DFT results

Task: estimate the PBEsol result for KNbF6 (Fm-3m).
Answer: density 2.17 g/cm^3 and energy above the convex hull of competing phases -47 meV atom⁻¹

Q: What does r²SCAN give for CdNi$_3$Mg$_8$Sb$_3$Te$_6$ (P3m1, #156)?
A: The volume per atom is 23 Å³ per atom.

Q: What does r²SCAN give for the (411) surface of Pt$_3$Ca$_5$ (I4/mcm, #140)?
A: The surface formation energy is 0.7 J m⁻².

Task: estimate the r2SCAN+rVV10 result for the Cu interstitial in SnIn$_4$S$_8$ (R3m, #160) (remark: may include the filling of a band).
Answer: Cu–host binding energy for a single guest atom 0.52 eV

Q: What does r²SCAN give for AgSr$_2$O$_3$ (Immm, #71)?
A: The bulk elastic modulus is 98 GPa.

Q: What does RPBE give for the (10-10) surface of PtPb (P63/mmc)?
A: The DFT (RPBE) adsorption energy for H* is -0.43 eV.

Task: estimate the r2SCAN, against HSE06's band edges result for O-site N in WAlBiO$_6$ (P31c, #159).
Answer: donor transition level below the conduction band minimum 2.54 eV, dopant acceptor ionization energy E$_A$ − E$_V$ 0.68 eV and deepest defect level measured from the nearest band edge 0.68 eV

Task: estimate the r2SCAN+rVV10 result for Ag$_2$BaSiSe$_4$ (P3$_1$21, #152).
Answer: volume per atom 27 Å³ per atom

Task: estimate the HSEsol result for Sr$_2$ScO$_5$B (Ima2, #46).
Answer: volume per atom 12 Å³ per atom

Task: estimate the HSE06 result for ordered K$_{0.25}$Na$_{0.75}$SnOF$_3$ (Pmc2$_1$, #26).
Answer: ΔH$_f$ -2.5 eV atom⁻¹

Task: estimate the r²SCAN result for the (010) surface of AgCdIn2V3O12 (C2/c).
Answer: surface formation energy 0.7 J m⁻²

Q: What does r²SCAN give for AlPtLi$_3$ (R3m, #160)?
A: The density is 5.50 g/cm^3, the energy above the convex hull of competing phases is 14 meV atom⁻¹, the cohesive energy (E$_{coh}$) is 3.37 eV atom⁻¹ and the total DOS at the Fermi energy is 0.35 per eV per atom.

Q: What does r²SCAN give for La8Ti7SnRuSb7O48 (P312)?
A: The density is 5.54 g/cm^3, the energy above the convex hull of competing phases is 14 meV atom⁻¹ and the cohesive energy (E$_{coh}$) is 5.91 eV atom⁻¹.

Q: What does r2SCAN+D4 give for Li3Cu(C6H4O3N)4·4H2O (P1)?
A: The shear modulus μ is 6 GPa and the tensile modulus is 16 GPa.

Q: What does r2SCAN+U+rVV10 give for Co16MoO6(TeO4)(TeO6)3(TeO3)3 (P1)?
A: The density is 5.63 g/cm^3 and the energy above the convex hull of competing phases is 55 meV atom⁻¹.

Q: What does r²SCAN give for CsCl-type IrLu?
A: The signed spin polarisation of the current (majority +, minority −) is 0.00 %, the lowest Drude plasma frequency in any crystal direction is 3.96 eV, the ω$_p$ (maximum over directions) is 3.96 eV, the resistivity–MFP product is 19.8 10⁻¹⁶ Ω m², the resistivity × electron MFP, best axis is 19.8 10⁻¹⁶ Ω m² and the highest ρλ among the transport axes is 19.8 10⁻¹⁶ Ω m².

Task: estimate the r2SCAN+rVV10 result for the (111) surface of Ba$_3$SiO (Pnma, #62) (remark: perhaps lowered by a distortion).
Answer: surface formation energy 0.6 J m⁻²

Task: estimate the HSE06 result for KBiO$_5$S (I-4, #82).
Answer: theoretical E$_g$ 3.6 eV

Task: estimate the r²SCAN result for Au$_2$Os$_2$Hf$_3$ (R3, #146).
Answer: net magnetic moment μ 0.0 μB per atom

Task: estimate the r2SCAN+rVV10 result for MgSrTe$_2$ (P-3m1, #164).
Answer: shear modulus μ 25 GPa and tensile modulus 63 GPa

Q: What does HSE06 give for chalcopyrite SnBeP$_2$?
A: The theoretical smallest valence-to-conduction band separation at the same k-point is 1.73 eV and the theoretical SOC-corrected band gap is 1.58 eV.

Task: estimate the r2SCAN+U result for O1-NiO$_2$.
Answer: density 4.89 g/cm^3 and energy above the convex hull of competing phases 144 meV atom⁻¹

Q: What does r²SCAN give for RhCo$_2$ (Cmcm, #63)?
A: The ΔH$_f$ is 0.0 eV atom⁻¹.

Task: estimate the r²SCAN result for Sr2Hf3N5 (R-3m).
Answer: density 9.50 g/cm^3, energy above the convex hull of competing phases 5 meV atom⁻¹, cohesive energy (E$_{coh}$) 6.34 eV atom⁻¹ and total DOS at the Fermi energy 0.15 per eV per atom

Q: What does HSE06 give for GdCuCd7Zn7Te8Se8 (Cm)?
A: The theoretical E$_g$ is 1.6 eV.

Task: estimate the r²SCAN result for ordered Ba$_{0.5}$Sr$_{0.5}$Zr$_{0.5}$Ti$_{0.5}$N$_2$ (P4mm, #99).
Answer: shear modulus μ 51 GPa and tensile modulus 134 GPa

Q: What does r²SCAN give for the (10-11) surface of Laves phase Ir$_3$Mg$_2$Si?
A: The workfunction is 4.0 eV.

Task: estimate the r²SCAN result for the (100) surface of Ag$_{24}$BiO$_{32}$P$_7$ (I23, #197).
Answer: surface formation energy 0.5 J m⁻²

Task: estimate the r2SCAN+U result for the (10-14) surface of RhCrO$_3$ (R-3, #148).
Answer: surface formation energy 1.9 J m⁻²

Task: estimate the r²SCAN result for Sn$_2$CaTe$_3$ (Immm, #71).
Answer: density 5.59 g/cm^3, energy above the convex hull of competing phases 24 meV atom⁻¹ and cohesive energy (E$_{coh}$) 3.35 eV atom⁻¹

Q: What does r2SCAN+rVV10 give for Bi$_4$As$_3$Te (Pm, #6)?
A: The net magnetic moment μ is 0.0 μB per atom.

Q: What does HSE06 give for Ag$_3$In$_2$P$_3$O$_{12}$ (Ia-3d, #230)?
A: The net magnetic moment μ is 0.0 μB per atom.